| Formula | Case | Theory | Remark | Lattice strain energy of the amorphous network before the migration jump [eV] |
|---|---|---|---|---|
| added Cu atom in a-WO₃ | q = +2, cell-to-cell mean | r²SCAN | a learned potential made the glass | 0.70 |
| added Ir atom in a-HfO₂ | q = 0, cell-to-cell mean | r²SCAN | a learned potential made the glass | 0.98 |